Calculated properties

We ran HSE06+D3(BJ) on monoclinic InBiSb₂S₃Te₃ (space group Cm) (ordered Cm structure with 100% unlike-atom pairs) and found that its median energy of the optical transitions is 2.764 eV.